crystal & space group & case & functional & remark & result \\
\hline
Br4 Na2 Sn1 & #65 & neutral Br vacancy ($\mathrm{V_{Br}}$) (4-fold site), 28-atom cell, from the pure elements & r2SCAN+rVV10 & - & defect formation energy 3.1 eV \\
Al9 Ca1 Y2 & #166 & substitutional W impurity at the Ca site ($\mathrm{W_{Ca}}$), 1 in 4 & r2SCAN & doubtful: the result may have an error that comes from the set-up or the analysis & mean distance from the doped site to its 20 nearest neighbours 3.470 Å \\
(0 1 0)-oriented Br2 F3 Tl5 surface & #12 & 8.6 Å film & LDA & - & electron affinity 2.9 eV \\
Hf2Te & C2/m & - & PET-OMAD-S (machine-learned potential) & - & volume 23 Å³ per atom \\
Cu4 Pd8 Sc3 Y1 & #71 & - & SevenNet-l3i5 (machine-learned potential) & - & volume 16 Å³ per atom \\
In6GaAs6Sb & Cm & Si substituting for As (site 2 of 6), 1 in 18 & r2SCAN & - & lattice constant a 18.88 Å; lattice constant b 4.301 Å; lattice constant c 10.57 Å; mean distance from the doped site to its 4 nearest neighbours 2.564 Å; change in volume per atom -0.534 % \\
Cu4 Hf3 Si2 & #189 & substitutional Ni impurity at the Cu site ($\mathrm{Ni_{Cu}}$) (12-fold site), 1 in 12 & r2SCAN & - & lattice constant a 6.271 Å; lattice constant c 3.939 Å; mean distance from the doped site to its 12 nearest neighbours 2.735 Å; change in volume per atom -0.369 % \\
SiTe & R-3m & sheet, 3 layers & HSE06 & - & density of states within about 0.2 eV of the Fermi level 0.100 states/eV per atom \\
Pd12 Ti3 Zr1 & #123 & neutral Pd vacancy ($\mathrm{V_{Pd}}$) (site 4 of 5), 32-atom cell, from the pure elements & r2SCAN & - & defect formation energy 2.2 eV \\
Cu2ZnGeTe4 & I-4 & In substituting for Cu (site 1 of 2), 1 in 10 & PBEsol & - & substitution energy 0.5 eV \\
Ag1 As2 Li1 Ra1 & #119 & - & MVS & - & density of states within about 0.2 eV of the Fermi level 0.042 states/eV per atom \\
(1 1 0)-oriented Mo1 Ru3 V2 surface & #123 & 8.2 Å film & HISS & doubtful: it includes the strain energy of another functional's geometry & surface energy 2.8 J/m² \\